DFT results

YSc2In2N5 (Cm, No. 8), ε_biax = -3% in the (001) plane; DFT (PBE); volume per atom 12.4 A^3/atom
Al2B3N3P2 (Cm, No. 8); DFT (PBE); volume per atom 10.2 A^3/atom
AlB3As4 (Imm2, No. 44); PBE+D3(BJ); volume per atom 19.1 A^3/atom
Ge2SSe (Pmn21); rev-vdW-DF2; volume per atom 22.3 A^3/atom
Cd6Se5Te (R3, No. 146); bond-order (force field); volume per atom 28.5 A^3/atom
Ti5HfCN5 (P3m1, No. 156); GFN1-xTB (tight binding); volume per atom 9.5 A^3/atom
RuIrCo2 (C2/m, No. 12); DFT (PBE); volume per atom 12.6 A^3/atom
Li2Y (Fd-3m, No. 227); r2SCAN meta-GGA; volume per atom 24.4 A^3/atom